{"compound": "In6As5Sb", "space_group": "Pm, No. 6", "system": "+3% shear strain between [010] and [100]", "method": "PET-MAD-S 1.6 (machine-learned potential)", "energy relative to the unstrained cell [meV/atom]": 2.122, "shear stress [GPa]": 0.783}
{"compound": "ReSTe", "space_group": "R3m, No. 160", "method": "rev-vdW-DF2", "energy of formation [eV per atom]": -0.08}